r2SCAN+rVV10 predicts that the reaction SiH4(g) + Cl* → H* + SiH3Cl(g) (exchange with a surface group; the two bonds swap partners) at a surface Ge atom on Cl-terminated Ge(111) (lateral cell area of 1.25 nm²) has a H-Ge bond length of the newly formed bond in the product of 1.53 Å. r2SCAN+rVV10 gives the reaction H2(g) + Cl* → H* + HCl(g) (exchange with a surface group; the two bonds swap partners) at a surface Ge atom next to Si on Cl/Si(001)-(2×1) (lateral cell area of 2.36 nm²) (remark: other bonds change too) a H-Ge bond length of the newly formed bond in the product of 1.53 Å.